Calculated properties

r²SCAN run on BaSi6 (space group Cmcm), neutral B at an interstitial site, silicon-rich, 28 atoms/cell finished: formation energy = 1.67 eV
PET-OMat-S (machine-learned potential) run on Ga3N2As (space group P6_3mc), neutral vacant Ga site (next to 4 N), 48-atom cell, chemical potentials of the pure elements finished: formation energy = 2.48 eV